compound & case & functional & remark & PL FWHM (0 K, electron capture, initial charge +4) [eV] \\
\hline
monoclinic hafnium(IV) oxide & C interstitial, overall spin moment 0 μB when the defect charge is +4, 1 μB when it is +3, metastable arrangement when it is +4 & HSE06 & one charge is never the lowest (negative U); such values missed their lab check & 0.51 \\